Simulation summary

r²SCAN run on orthorhombic S₄Sc₃ [Cmmm], substitutional Bi impurity at the Sc site (Bi_Sc) (site 2 of 2), 1/12 substitution finished: near-Fermi-level density of states (DOS, window half-width ≈ 0.4 eV) = 0.323 states/eV per atom
OFR2 run on tetragonal Fe₃PdTi₄ [P4/mmm] finished: near-Fermi-level density of states (DOS, window half-width ≈ 0.4 eV) = 0.773 states/eV per atom, spin polarization P close to the Fermi level = 17.94 %, largest single-site spin moment (m_max) = 1.351 μB
r²SCAN run on hexagonal CGa₂Mo₂ [P6₃/mmc], substitutional vanadium impurity at the Mo site, with 25% vanadium finished: near-Fermi-level density of states (DOS, window half-width ≈ 0.4 eV) = 0.451 states/eV per atom
rVV10 run on trigonal Nb₄S₇Se [P3m1] finished: near-Fermi-level density of states (DOS, window half-width ≈ 0.4 eV) = 0.561 states/eV per atom, energy relative to the composition-weighted average of NbSe₂ and NbS₂ in their P3̄m1 forms = 0.390 meV per atom
PBEsol run on cubic NZn₃Zr₃ [Fd3̄m], substitutional Ti impurity at the Zr site (Ti_Zr), 1/12 substitution finished: near-Fermi-level density of states (DOS, window half-width ≈ 0.4 eV) = 0.661 states/eV per atom
HSEsol run on rhombohedral CN₄Ti₈ [R3̄m] finished: near-Fermi-level density of states (DOS, window half-width ≈ 0.4 eV) = 0.411 states/eV per atom
r²SCAN run on rhombohedral AsPSc₂ [R3̄m] finished: near-Fermi-level density of states (DOS, window half-width ≈ 0.4 eV) = 0.121 states/eV per atom
PBEsol run on hexagonal ILa₅Sn₃ [P6₃/mcm], substitutional Se impurity at the I site (Se_I), 1/4 substitution finished: near-Fermi-level density of states (DOS, window half-width ≈ 0.4 eV) = 0.859 states/eV per atom
rev-vdW-DF2 run on monoclinic Sb₈Te₃ [C2/m], neutral N interstitial (Nᵢ), 33-atom supercell finished: near-Fermi-level density of states (DOS, window half-width ≈ 0.4 eV) = 0.241 states/eV per atom
HSE06 run on monoclinic Cu₃Pt₂ [Pm], neutral antisite Pt on the Cu sublattice (Pt_Cu) (site 1 of 6), 30-atom supercell finished: near-Fermi-level density of states (DOS, window half-width ≈ 0.4 eV) = 0.381 states/eV per atom
PBEsol run on orthorhombic Cu₈Ti₇W [Amm2], neutral Ti monovacancy (V_Ti) (site 5 of 5), 32-atom supercell finished: near-Fermi-level density of states (DOS, window half-width ≈ 0.4 eV) = 0.646 states/eV per atom
HSE06 run on Nb8As3P5 [Pmm2], Sb substituting for P (site 3 of 5), 10% Sb finished: near-Fermi-level density of states (DOS, window half-width ≈ 0.4 eV) = 0.162 states/eV per atom
HSE12s run on monoclinic AsCsCu [C2/m], neutral As monovacancy (V_As), 36-atom supercell finished: near-Fermi-level density of states (DOS, window half-width ≈ 0.4 eV) = 0.314 states/eV per atom
LDA run on UPdGa [P31m], neutral U vacancy, 27-atom cell finished: near-Fermi-level density of states (DOS, window half-width ≈ 0.4 eV) = 1.901 states/eV per atom, spin polarization P close to the Fermi level = 59.73 %, net spin magnetic moment per cell = 15.56 μB, largest single-site spin moment (m_max) = 1.764 μB
LDA run on monoclinic NbS₃Te₃W₂ [Cm], neutral S monovacancy (V_S) (site 2 of 3), 27-atom supercell finished: near-Fermi-level density of states (DOS, window half-width ≈ 0.4 eV) = 0.413 states/eV per atom
PBEsol run on Ti2Ni [Fd-3m], La substituting for Ti (14-fold site), 1 in 16 finished: near-Fermi-level density of states (DOS, window half-width ≈ 0.4 eV) = 1.486 states/eV per atom
vdW-DF-cx run on TiRhSi [Pnma] finished: near-Fermi-level density of states (DOS, window half-width ≈ 0.4 eV) = 0.737 states/eV per atom
optPBE-vdW run on monoclinic Ge₃Sn₂ [C2], substitutional In impurity at the Sn site (In_Sn) (next to 2 Ge and 2 Sn), 1/12 substitution finished: near-Fermi-level density of states (DOS, window half-width ≈ 0.4 eV) = 0.168 states/eV per atom
HISS run on orthorhombic Ir₄La₂MgSi₃ [C222], substitutional Au impurity at the Ir site (Au_Ir) (site 2 of 3), 1/12 substitution finished: near-Fermi-level density of states (DOS, window half-width ≈ 0.4 eV) = 0.428 states/eV per atom
PBEsol run on Sn3Ge5 [P-4m2] finished: near-Fermi-level density of states (DOS, window half-width ≈ 0.4 eV) = 0.095 states/eV per atom
BEEF-vdW run on hexagonal Mo₂S₈TaTi [P6̄m2], neutral Mo monovacancy (V_Mo), 36-atom supercell finished: near-Fermi-level density of states (DOS, window half-width ≈ 0.4 eV) = 0.380 states/eV per atom
r²SCAN run on tetragonal Pd₂Si [P4/nmm], neutral Si monovacancy (V_Si), 24-atom supercell finished: near-Fermi-level density of states (DOS, window half-width ≈ 0.4 eV) = 0.291 states/eV per atom
HISS run on hexagonal Ag₂PdSn [P6̄m2], substitutional In impurity at the Pd site (In_Pd), 1/9 substitution (remark: doubtful) finished: near-Fermi-level density of states (DOS, window half-width ≈ 0.4 eV) = 0.322 states/eV per atom
LDA run on hexagonal CoSiV [P6̄2m] finished: near-Fermi-level density of states (DOS, window half-width ≈ 0.4 eV) = 1.119 states/eV per atom, largest single-site spin moment (m_max) = 0.000 μB
r²SCAN+rVV10 run on rhombohedral S₂Se₂TaW [R3m], substitutional As impurity at the S site (As_S) (next to 3 W), with 25% arsenic finished: near-Fermi-level density of states (DOS, window half-width ≈ 0.4 eV) = 0.524 states/eV per atom
r²SCAN+SOC run on monoclinic MoReS₂Te₂ [Cm] finished: near-Fermi-level density of states (DOS, window half-width ≈ 0.4 eV) = 0.242 states/eV per atom
r²SCAN+D3(BJ) run on tetragonal NbRh₂Ta₅ [P4̄m2] finished: near-Fermi-level density of states (DOS, window half-width ≈ 0.4 eV) = 0.626 states/eV per atom
r²SCAN run on monoclinic CoMo₅Ru₈ [Cm], substitutional Pb impurity at the Mo site (Pb_Mo) (next to 8 Mo and 4 Ru), 1/15 substitution finished: near-Fermi-level density of states (DOS, window half-width ≈ 0.4 eV) = 0.930 states/eV per atom
HSE12s run on trigonal CMoV [P3m1] finished: near-Fermi-level density of states (DOS, window half-width ≈ 0.4 eV) = 0.406 states/eV per atom
r²SCAN run on hexagonal C₃GeHf₄ [P6₃/mmc], neutral Hf monovacancy (V_Hf) (3-fold site), 48-atom supercell finished: near-Fermi-level density of states (DOS, window half-width ≈ 0.4 eV) = 0.189 states/eV per atom
HSE06 run on monoclinic As₄Zn [P2₁/c] finished: near-Fermi-level density of states (DOS, window half-width ≈ 0.4 eV) = 0.040 states/eV per atom
BEEF-vdW run on CsCl-type InPd, substitutional Lu impurity at the In site (Lu_In), 1/16 substitution finished: near-Fermi-level density of states (DOS, window half-width ≈ 0.4 eV) = 0.349 states/eV per atom